Calculated properties

At the r²SCAN shifted to the HSE06 gap level, K₂Pd(NO₃)₄ (space group P2₁/c, #14) shows a photon energy at which the direct absorption coefficient reaches 1 μm⁻¹ of 4.80 eV, a theoretical absorption threshold measured from the band-gap energy of 0.69 eV, a photon energy at which the direct absorption coefficient reaches 10 μm⁻¹ of 4.93 eV, an α_direct at λ = 589 nm of 0.00 per μm and an ideal solar cell efficiency η (thickness L = 0.5 μm, direct absorption) of 0.0 %.
According to r²SCAN+U shifted to the HSE06 gap, TlNiF₆ (space group P1̄, #2) has a photon energy at which the direct absorption coefficient reaches 1 μm⁻¹ of 3.09 eV, a theoretical absorption threshold measured from the band-gap energy of 0.31 eV, a photon energy at which the direct absorption coefficient reaches 10 μm⁻¹ of 3.16 eV, an α_direct at λ = 589 nm of 0.00 per μm and an ideal solar cell efficiency η (thickness L = 0.5 μm, direct absorption) of 2.5 %.
According to r²SCAN+rVV10 shifted to the HSE06 gap, ZnSeO₃ (space group C2/m, #12) has a photon energy at which the direct absorption coefficient reaches 1 μm⁻¹ of 4.82 eV, a theoretical absorption threshold measured from the band-gap energy of 0.34 eV, a photon energy at which the direct absorption coefficient reaches 10 μm⁻¹ of 5.30 eV, an α_direct at λ = 589 nm of 0.00 per μm and an ideal solar cell efficiency η (thickness L = 0.5 μm, direct absorption) of 0.0 %.
At the r²SCAN+U shifted to the HSE06 gap level, ordered K₂.₅Na₀.₅CeS₃O₁₂ (space group C2/m, #12) shows a photon energy at which the direct absorption coefficient reaches 1 μm⁻¹ of 6.97 eV, a theoretical absorption threshold measured from the band-gap energy of 2.14 eV, a photon energy at which the direct absorption coefficient reaches 10 μm⁻¹ of 8.08 eV, an α_direct at λ = 589 nm of 0.00 per μm and an ideal solar cell efficiency η (thickness L = 0.5 μm, direct absorption) of 0.0 %.
At the r²SCAN+U shifted to the HSE06 gap level, farringtonite-type Co₃(PO₄)₂ shows a photon energy at which the direct absorption coefficient reaches 1 μm⁻¹ of 4.87 eV, a theoretical absorption threshold measured from the band-gap energy of 0.14 eV, a photon energy at which the direct absorption coefficient reaches 10 μm⁻¹ of 5.98 eV, an α_direct at λ = 589 nm of 0.00 per μm and an ideal solar cell efficiency η (thickness L = 0.5 μm, direct absorption) of 0.0 %.
At the r²SCAN+U shifted to the HSE06 gap level, MgCrP₂O₇ (space group P2₁/c, #14) shows a photon energy at which the direct absorption coefficient reaches 1 μm⁻¹ of 4.15 eV, a theoretical absorption threshold measured from the band-gap energy of 0.04 eV, a photon energy at which the direct absorption coefficient reaches 10 μm⁻¹ of 7.61 eV, an α_direct at λ = 589 nm of 0.00 per μm and an ideal solar cell efficiency η (thickness L = 0.5 μm, direct absorption) of 0.0 %.
According to r²SCAN shifted to the HSE06 gap with spin–orbit coupling, Cs₂ThU₃O₁₂ (space group R3̄m, #166) has a photon energy at which the direct absorption coefficient reaches 1 μm⁻¹ of 3.59 eV, a theoretical absorption threshold measured from the band-gap energy of 0.13 eV, a photon energy at which the direct absorption coefficient reaches 10 μm⁻¹ of 4.36 eV, an α_direct at λ = 589 nm of 0.00 per μm and an ideal solar cell efficiency η (thickness L = 0.5 μm, direct absorption) of 1.0 %.
According to r²SCAN shifted to the HSE06 gap, LiSrYS3 (space group C2/m) has a photon energy at which the direct absorption coefficient reaches 1 μm⁻¹ of 3.20 eV, a theoretical absorption threshold measured from the band-gap energy of 0.60 eV, a photon energy at which the direct absorption coefficient reaches 10 μm⁻¹ of 3.88 eV, an α_direct at λ = 589 nm of 0.00 per μm and an ideal solar cell efficiency η (thickness L = 0.5 μm, direct absorption) of 2.7 %.
At the r²SCAN+rVV10 shifted to the HSE06 gap level, SrAl₂Se₂S₂ (space group Cccm, #66) shows a photon energy at which the direct absorption coefficient reaches 1 μm⁻¹ of 4.68 eV, a theoretical absorption threshold measured from the band-gap energy of 0.25 eV, a photon energy at which the direct absorption coefficient reaches 10 μm⁻¹ of 5.24 eV, an α_direct at λ = 589 nm of 0.00 per μm and an ideal solar cell efficiency η (thickness L = 0.5 μm, direct absorption) of 0.0 %.
At the r²SCAN+rVV10 shifted to the HSE06 gap level, BaSeF (space group C2/m) shows a photon energy at which the direct absorption coefficient reaches 1 μm⁻¹ of 3.08 eV, a theoretical absorption threshold measured from the band-gap energy of 0.15 eV, a photon energy at which the direct absorption coefficient reaches 10 μm⁻¹ of 3.54 eV, an α_direct at λ = 589 nm of 0.00 per μm and an ideal solar cell efficiency η (thickness L = 0.5 μm, direct absorption) of 3.6 %.
According to r²SCAN+U shifted to the HSE06 gap, Mn2TiF8 (space group C2/m) has a photon energy at which the direct absorption coefficient reaches 1 μm⁻¹ of 3.72 eV, a theoretical absorption threshold measured from the band-gap energy of 0.03 eV, a photon energy at which the direct absorption coefficient reaches 10 μm⁻¹ of 4.00 eV, an α_direct at λ = 589 nm of 0.00 per μm and an ideal solar cell efficiency η (thickness L = 0.5 μm, direct absorption) of 0.4 %.
At the r²SCAN shifted to the HSE06 gap level, Rb3BaBi(P2O7)2 (space group P21) shows a photon energy at which the direct absorption coefficient reaches 1 μm⁻¹ of 6.43 eV, a theoretical absorption threshold measured from the band-gap energy of 0.06 eV, a photon energy at which the direct absorption coefficient reaches 10 μm⁻¹ of 6.47 eV, an α_direct at λ = 589 nm of 0.00 per μm and an ideal solar cell efficiency η (thickness L = 0.5 μm, direct absorption) of 0.0 %.
At the r²SCAN shifted to the HSE06 gap level, SrGaPO (space group P6₃mc, #186) shows a photon energy at which the direct absorption coefficient reaches 1 μm⁻¹ of 2.93 eV, a theoretical absorption threshold measured from the band-gap energy of 0.11 eV, a photon energy at which the direct absorption coefficient reaches 10 μm⁻¹ of 3.05 eV, an α_direct at λ = 589 nm of 0.00 per μm and an ideal solar cell efficiency η (thickness L = 0.5 μm, direct absorption) of 5.4 %.
According to r²SCAN+rVV10 shifted to the HSE06 gap, C₁₂H₁₅NOS (space group P1̄, #2) has a photon energy at which the direct absorption coefficient reaches 1 μm⁻¹ of 3.32 eV, a theoretical absorption threshold measured from the band-gap energy of 0.05 eV, a photon energy at which the direct absorption coefficient reaches 10 μm⁻¹ of 3.35 eV, an α_direct at λ = 589 nm of 0.00 per μm and an ideal solar cell efficiency η (thickness L = 0.5 μm, direct absorption) of 2.1 %.
According to r²SCAN+rVV10 shifted to the HSE06 gap, C₂H₄F₂O₆Pb₂S₂ (space group C2/c, #15) has a photon energy at which the direct absorption coefficient reaches 1 μm⁻¹ of 5.85 eV, a theoretical absorption threshold measured from the band-gap energy of 0.02 eV, a photon energy at which the direct absorption coefficient reaches 10 μm⁻¹ of 5.90 eV, an α_direct at λ = 589 nm of 0.00 per μm and an ideal solar cell efficiency η (thickness L = 0.5 μm, direct absorption) of 0.0 %.
At the r²SCAN shifted to the HSE06 gap level, Cs₃Rb₃ZnF₈ (space group R3̄m, #166) shows a photon energy at which the direct absorption coefficient reaches 1 μm⁻¹ of 6.67 eV, a theoretical absorption threshold measured from the band-gap energy of 0.79 eV, a photon energy at which the direct absorption coefficient reaches 10 μm⁻¹ of 8.97 eV, an α_direct at λ = 589 nm of 0.00 per μm and an ideal solar cell efficiency η (thickness L = 0.5 μm, direct absorption) of 0.0 %.
According to r²SCAN+rVV10 shifted to the HSE06 gap, Sr₂B₂S₅ (space group P1, #1) has a photon energy at which the direct absorption coefficient reaches 1 μm⁻¹ of 3.72 eV, a theoretical absorption threshold measured from the band-gap energy of 0.07 eV, a photon energy at which the direct absorption coefficient reaches 10 μm⁻¹ of 4.12 eV, an α_direct at λ = 589 nm of 0.00 per μm and an ideal solar cell efficiency η (thickness L = 0.5 μm, direct absorption) of 0.4 %.
At the r²SCAN shifted to the HSE06 gap level, Rb₃NaPbO₄ (space group P2₁/c, #14) shows a photon energy at which the direct absorption coefficient reaches 1 μm⁻¹ of 3.18 eV, a theoretical absorption threshold measured from the band-gap energy of 0.04 eV, a photon energy at which the direct absorption coefficient reaches 10 μm⁻¹ of 3.57 eV, an α_direct at λ = 589 nm of 0.00 per μm and an ideal solar cell efficiency η (thickness L = 0.5 μm, direct absorption) of 2.9 %.
According to r²SCAN+rVV10 shifted to the HSE06 gap, RbTlRe2O8 (space group P-3m1) has a photon energy at which the direct absorption coefficient reaches 1 μm⁻¹ of 4.85 eV, a theoretical absorption threshold measured from the band-gap energy of 0.09 eV, a photon energy at which the direct absorption coefficient reaches 10 μm⁻¹ of 4.86 eV, an α_direct at λ = 589 nm of 0.00 per μm and an ideal solar cell efficiency η (thickness L = 0.5 μm, direct absorption) of 0.0 %.
At the r²SCAN shifted to the HSE06 gap level, MgIn₂TiO₆ (space group R3, #146) shows a photon energy at which the direct absorption coefficient reaches 1 μm⁻¹ of 4.40 eV, a theoretical absorption threshold measured from the band-gap energy of 0.06 eV, a photon energy at which the direct absorption coefficient reaches 10 μm⁻¹ of 4.77 eV, an α_direct at λ = 589 nm of 0.00 per μm and an ideal solar cell efficiency η (thickness L = 0.5 μm, direct absorption) of 0.0 %.
According to r²SCAN shifted to the HSE06 gap, SrYAl₃O₇ (space group Cmm2, #35) has a photon energy at which the direct absorption coefficient reaches 1 μm⁻¹ of 6.25 eV, a theoretical absorption threshold measured from the band-gap energy of 0.29 eV, a photon energy at which the direct absorption coefficient reaches 10 μm⁻¹ of 7.13 eV, an α_direct at λ = 589 nm of 0.00 per μm and an ideal solar cell efficiency η (thickness L = 0.5 μm, direct absorption) of 0.0 %.
At the r²SCAN+rVV10 shifted to the HSE06 gap level, C8H8O5 (space group P-1) shows a photon energy at which the direct absorption coefficient reaches 1 μm⁻¹ of 4.68 eV, a theoretical absorption threshold measured from the band-gap energy of 0.00 eV, a photon energy at which the direct absorption coefficient reaches 10 μm⁻¹ of 4.73 eV, an α_direct at λ = 589 nm of 0.00 per μm and an ideal solar cell efficiency η (thickness L = 0.5 μm, direct absorption) of 0.0 %.
According to r²SCAN shifted to the HSE06 gap, PdTaF₆ (space group I4/mmm, #139) has a photon energy at which the direct absorption coefficient reaches 1 μm⁻¹ of 3.16 eV, a theoretical absorption threshold measured from the band-gap energy of 0.19 eV, a photon energy at which the direct absorption coefficient reaches 10 μm⁻¹ of 5.02 eV, an α_direct at λ = 589 nm of 0.00 per μm and an ideal solar cell efficiency η (thickness L = 0.5 μm, direct absorption) of 1.6 %.
At the r²SCAN+U shifted to the HSE06 gap level, CoAsO₄ (space group Imma, #74) shows a photon energy at which the direct absorption coefficient reaches 1 μm⁻¹ of 4.53 eV, a theoretical absorption threshold measured from the band-gap energy of 0.34 eV, a photon energy at which the direct absorption coefficient reaches 10 μm⁻¹ of 4.59 eV, an α_direct at λ = 589 nm of 0.00 per μm and an ideal solar cell efficiency η (thickness L = 0.5 μm, direct absorption) of 0.0 %.